{"formula": "atomic fluorine on Co(0001) precovered with a monolayer of H at fcc hollow sites", "case": "coverage 1.19 per nm²", "xc": "r2SCAN+rVV10", "remark": "at best metastable, as a reacted form is lower in r2SCAN+rVV10", "shortest bond from adsorbate F to surface Co [Å]": 2.06}